Calculated properties

[DFT-r2SCAN] MgIr2O6 in P42/mnm, (001) slab, terminated by half a layer of MgO2 over IrO2: electron work function = 5.09 eV
[DFT-r2SCAN] MgO in Fm-3m, Fe migration by the interstitial mechanism, rock-salt, charge +2, unpaired electrons: 4: E_mig for 3D diffusion = 0.26 eV